Simulation summary

We ran r2SCAN meta-GGA on CCo2Gd2Ge (Immm) (remark: the magnetic order is undecided) and found that its magnetic moment per atom is 0.0 μB per atom.